Simulation summary

rhombohedral perovskite LaAlO3, Hf–N complex (Hf_Al–N_O) by hybrid DFT (HSE06) (remark: Hf_Al–N_O(+5) is lower with its parts further apart; Hf_Al–N_O(+5) may not be converged; shallow levels aren't counted) -> highest stable charge state q_max 5 e